Simulation summary

formula	theory	remark	result
amorphous Hf80Al20 oxide	r2SCAN+rVV10	a learned potential made the glass	mass density 8.52 g/cm³
non-crystalline 63HfO$_2$-21.2Al$_2$O$_3$-15.8TiO$_2$ (mol%)	r2SCAN	a learned potential made the glass	low-frequency dielectric constant 18.005
non-crystalline Si$_{91}$O$_9$ (mass density 2.335 g cm⁻³)	r2SCAN+rVV10	a learned potential made the glass	harmonic lattice specific heat C$_V$ at 500 K 0.839 J/g·K; harmonic lattice specific heat C$_V$ at 600 K 0.863 J/g·K
non-crystalline Si$_{41}$C$_{27}$H$_{32}$ (mass density 2.045 g cm⁻³)	r2SCAN+rVV10	a learned potential made the glass; the alloy has partly unmixed; this method failed its lab check; its conductivities tend to be low	κ$_{AF}$(300 K) 0.644 W m-1 K-1; thermal diffusivity (300 K) 0.363 mm²/s